DFT (PBEsol) gives the (100) surface of YbNi2Si2 in I4/mmm (3.9 Å film) (remark: doubtful) a density of states within about 0.2 eV of the Fermi level of 1.433 states/eV per atom. HSE06 hybrid DFT predicts that a (010)-oriented AgCa6Pd5 surface in Cmmm, no. 65 (22.3 Å slab) has a calculated band gap of 0.00 eV.